Simulation summary

Compound, Symmetry, Case, Theory, Remark, Result
wurtzite GaN, P63mc, "Li on Ga's site next to interstitial Be, in its lowest form at each charge", HSE06, not checked against measurements, "hydrostatic strain-induced shift in formation energy for charge state q = +1 at ΔV/V = -1.5%, with EF at the valence band maximum 40 meV; hydrostatic strain-induced shift in formation energy for charge state q = +1 at ΔV/V = +1.5%, with EF at the valence band maximum -43 meV; change in defect formation energy at -2% biaxial strain in the (001) plane for charge state +1, with the Fermi level at the VBM 134 meV; change in defect formation energy at +2% biaxial strain in the (001) plane for charge state +1, with the Fermi level at the VBM -32 meV; ΔE_form (-1% strain, uniaxial stress ∥ [100], q = +1, EF at VBM, most stable orientation) 24 meV; ΔE_form (+1% strain, uniaxial stress ∥ [100], q = +1, EF at VBM, most stable orientation) -14 meV"
LaLuO3 perovskite, -, "biaxially strained (110) film, ε = 0%, space group P-1", LDA, not checked against measurements, ΔE_strain relative to the unstrained structure 7.7 meV per formula unit; average in-plane stress σ_avg (> 0 for tension) -0.1 GPa
amorphous Ga-Zn oxide (Ga:Zn = 1:5), -, "O atom (bonded to 1 Ga and 3 Zn; 3.37 Å from the defect) at interstitial H (charge +1; as a hydroxyl; nearest metals Zn at 2.4 Å, Zn at 2.5 Å, Zn at 2.6 Å, Zn at 2.8 Å and Zn at 2.8 Å)", HSE06 on r²SCAN geometries, such values missed their lab check; a learned potential made the glass, ¹⁷O QCC (C_Q) -2.61 MHz
diffusion of the interstitial C along the Σ11 (113)[1-10] symmetric tilt grain boundary in fluorite CoSi2, -, -, RPBE, "not checked against measurements; the defect's lowest form includes an antisite, and might come apart; some host atoms leave their sites in the lowest form", "minimum migration barrier over directions, relative to the bulk value -0.19 eV; migration barrier in the easiest direction minus the bulk's, plus the segregation energy -1.11 eV"
the reaction MeCpH* → (MeCp)* + H* on Si-terminated HfSi(210) (axes b < c < a), -, MeCpH: 1-methylcyclopentadiene, optB88-vdW//rev-vdW-DF2, the same calculation in rev-vdW-DF2 missed its lab check; the saddle is mainly another motion than the bond's breaking, Ea from the adsorbed reactant 0.52 eV; saddle-point energy with respect to the gaseous reactant -0.70 eV
Bi_4 cluster on the clean W-terminated WC(0001) surface, -, "adsorption only, no surface reaction", r²SCAN+rVV10, "this method missed its lab check; a larger cell may hold a lower, longer shape", energy change on going from the flat-lying to the heaped or upright form 2.77 eV
uncovered (111) face of aluminum, -, "Cl atom (in Cl2HSi; bonded to Si) of reacted SiHCl3 (split into Cl2HSi (on Al) and Cl (on Al)), adsorbate coverage of 0.91 per nm²", r²SCAN+rVV10, other products may be lower, Cl-Si bond distance 2.08 angstrom; height relative to the topmost heavy atom of the surface before adsorption 3.5 angstrom
hydroxylated (1-102) surface of α-Al2O3 with OH coverages of 4.1 nm⁻² (terminal) and 4.1 nm⁻² (bridging), -, "surface O atom (bonded to 2 H and Al; accepting an H bond from O, donating an H bond to S; 0.1 Å above the adsorbate-free surface's top heavy atom) beside reacted EtSH (split into C2H5S (on Al) and H (on O)), adsorbate coverage of 0.82 per nm²", r²SCAN on r²SCAN+rVV10 geometries, other products may be lower, "atoms-in-molecules (AIM) charge on O in the ground state -1.39 e; final-state partial charge on O from Bader analysis, including the charge of the core hole -0.86 e"
a Si dangling bond (backed by three Si) near the interface of Al2O3 on Si(001), -, "0.5 Å into the Si from interface 2, the lower (001) face of Si against Al2O3, total charge 0, reaction: among the atoms of Si-Cl + H2O, a step that breaks Si-Cl, Al-O and O-H and forms Si-O, Al-Cl and O-H", r2SCAN, one path at one site in one model; a more direct path may be much lower; the products have a lower arrangement; not checked against measurements, reverse activation energy 1.03 eV
β-Si3N4(0001) surface terminated with 6.0 OH and 6.0 NH per nm², -, "band of the Si-O stretch of O bonded to Hf and Si (one mode per cell) at the reacting site after the step O-H* + Hf(NMe2)4 → O-Hf(NMe2)3* + HNMe2, simulation cell of 1.5 nm²", PBEsol, such values missed their lab check in r2SCAN+rVV10; the product may have lower forms, harmonic vibrational wavenumber ν̃ 978 cm⁻¹
polar orthorhombic ZrO2 (space group Pca2_1) with 6.25% of the cations replaced by Mg and 12.5% by Nb, -, "stress-free, single Zr26Nb4Mg2O64 special quasirandom structure, lowest-barrier path found without constraints for polarization reversal in 32 formula units", HSE06 on r²SCAN+rVV10 geometries, not checked against measurements, "energy barrier to polarisation reversal, ΔEb 27.1 meV per formula unit"
clean Ru(0001) single-crystal surface, -, "ordered monolayer of the thiol C6H6S (R-SH → RS* + ½ H2, R = phenyl), packing density 3.97 molecules/nm², 2 per supercell", BEEF-vdW on rev-vdW-DF2 geometries, "not checked against measurements; a ring has leant over, and binds through its carbons", "ΔE_rxn per molecule (vs uncoated surface + gas, negative if favourable) -1.78 eV"